| crystal | space group | functional | singlet exciton energy minus twice the triplet exciton energy [eV] | T₁ energy [eV] |
|---|---|---|---|---|
| C16H20B2N2 | P21/c | derived from the Bethe-Salpeter equation (on r2SCAN's bands) and from G0W0 with the Bethe-Salpeter equation (from r2SCAN) | -0.12 | 1.49 |